Computed values

According to RPBE//r2SCAN+rVV10, the reaction H(g) → H(surface) on H/Nb(110) with 19.6 H atoms nm⁻² adsorbed on the originally clean surface (0.92 nm² cell) (remark: r2SCAN+rVV10 missed its lab check) has a mean reaction energy (from zero up to this coverage) of -2.92 eV.